compound, case, theory, d(Si–N) for the bond to the leaving group [Å], Si-F bond length (entering group) [Å], "∠(new bond, bond to LG) [deg]"
second intermediate in the aqueous cleavage of the Si-N bond of Si(SiH3)2(NH2)-NHSiH3 (a cluster model of silicon-rich nitride) by F⁻, "3 further explicit waters, etchant at 1 mol/L, associative path; at this point: adduct", B3LYP-D4/C-PCM, 2.098, 1.760, 179